First-principles data

gaseous Al(N(CH3)2)2(Me-amd), 10 Pa in 100 Pa of N2, Me-amd: N,N'-dimethylacetamidinate by unimolecular rate theory on ωB97M-V//PBE0-D3(BJ) (remark: this method missed its lab check on main-group rates) → log10(k_tot/s⁻¹) for one-step unimolecular decomposition at 400 °C -1.8
amorphous Al2O3 with 7.2 OH per nm², C atom (in a molecule with no bond to the surface; bonded to 2 F and C; one of 2 alike) of intact adsorbed hexafluorobutadiene, coverage 0.90 per nm² by HSE06 ΔSCF on r2SCAN+rVV10 geometries (remark: not checked against measurements; one small patch, and a learned potential made the glass; the surface is metastable, as it has a lower form) → BE(C 1s) − BE(C 1s, C bonded to 2 F and C in C4F6 gas) -0.91 eV
Ru(10-10) with 1.1 Cl per nm² on its terrace, etch step *RuOCl2 + *Cl → RuOCl3(g) (the Ru is an adatom, and takes Cl from the terrace), 0.92 nm² cell by r2SCAN+rVV10 (remark: not checked against measurements; r2SCAN+rVV10's magnetism here may be an artefact) → activation barrier 0.57 eV
hydroxylated bixbyite Y2O3(111), OH_br density = 3.1 nm⁻² (br = bridging), reaction O-H* + YCp3 → O-Y(C5H5)2* + CpH (first ligand exchange), 1.94 nm² cell by r2SCAN+rVV10 → formed Y-O bond length in the final state (FS) 2.36 Å